Simulation summary

- bixbyite yttrium(III) oxide, interstitial hydrogen atom (H_i), charge 0, spin 1/2, about C3 symmetry, nucleus: Y with 6 O at 2.27 to 2.29 Å, 4.38 Å from the atom with the most spin, mean of 3 alike: HSE06 (remark: this charge is never the stable one) net unpaired spin inside the atomic Voronoi polyhedron 0.002 electrons, p-projected spin magnetization within the atom's PAW sphere 0.002 electrons, d-projected spin magnetization within the atom's PAW sphere 0.001 electrons, f-projected spin magnetization within the atom's PAW sphere 0.001 electrons
- Mo2N (I41/amd), randomly placed Al atoms on Mo sites, 3.1 per 100 lattice sites, or 5% of the Mo sites, atoms at rest, averaged over directions: PBEsol + Kubo-Greenwood (remark: not checked against measurements; the perfect host distorts too; even the perfect host changes shape in PBEsol, so it may not keep this structure) residual resistivity ρ0 71.0 micro-ohm cm, residual resistivity per unit defect concentration 23 μΩ cm per % of sites